magnesium telluride (F-43m) by LDA -> volumetric mass density 3.881 g/cm3, average nearest-neighbor distance 2.764 Å, cell length a 6.382 Å, average of the 4 shortest interatomic distances from the Te site 2.764 Å; vs measured: a = 6.42 Å (zincblende); MgTe (wurtzite, P63mc): density = 3.85 g/cm³